compound; space group; method; shear modulus μ [GPa]; modulus of elasticity [GPa]
FeLiGeO4; #146; r²SCAN+U; 30; 80
B1 scandium monosulphide; -; r²SCAN+rVV10; 60.4; 153
Mg2ZnS3; Cmc21; r²SCAN+rVV10; 24; 63
AlCd2CuTe4; #121; r²SCAN+rVV10; 18; 49